Simulation summary

Compound	Symmetry	Case	Functional	Remark	Result
alpha-quartz SiO2	P3221	Cr on Si's site, net spin 1 μB at charge +1 and 2 μB at charge 0	DD-r2SCAN	such barriers missed their lab check, and real ones can be far lower	nonradiative hole capture barrier in the Marcus approximation, charge state 0 before capture 0.20 eV
diamond cubic Si	Fd-3m, no. 227	substitutional platinum impurity (Pt_Si), μ_tot(q = 0) = 0 μB, μ_tot(q = -1) = 1 μB	r²SCAN	the spin is unsure; other motions may carry the capture; the carrier changes its orbital on the way; such barriers missed their lab check, and real ones can be far lower	nonradiative hole capture barrier in the Marcus approximation, charge state -1 before capture 0.72 eV
monoclinic HfO₂	-	hafnium-site cadmium (Cd_Hf), μ_tot(q = +2) = 2 μB, μ_tot(q = +1) = 1 μB	HISS	the same atoms are lower as another defect; the carrier changes its orbital on the way; the host also self-traps holes; such barriers missed their lab check, and real ones can be far lower	nonradiative hole capture barrier in the Marcus approximation, charge state +1 before capture 0.06 eV
beta-Si3N4	P63/m	N on Si's site, net spin 1 μB at charge +2 and 0 μB at charge +1	r²SCAN	a lower electronic state was found; one vibration describes it poorly; one charge would lose its carrier to a band; from an extrapolated curve; such barriers missed their lab check, and real ones can be far lower	nonradiative hole capture barrier in the Marcus approximation, charge state +1 before capture 0.34 eV